According to r²SCAN, Cu2Pt9W in P4/mmm has a heat of formation of -0.19 eV/atom.
According to r2SCAN+rVV10, C5H4O3 in P212121 has a heat of formation of -0.46 eV/atom.